First-principles data

compound, space group, system, method, surface energy [J/m2]
Mg₂IrAl, "F-43m, No. 216", (110)-oriented surface, DFT-r2SCAN, 1.13
La₃Ru₈B₆, "Fmmm, No. 69", (111)-oriented surface, DFT-r2SCAN, 1.91
PbTi₃O₇, "P2₁/m, No. 11", (011)-oriented surface, r²SCAN+rVV10, 0.89
Nb₄CoSi, "P4/mcc, No. 124", "(100)-oriented surface, treated as non-magnetic", DFT-r2SCAN, 2.80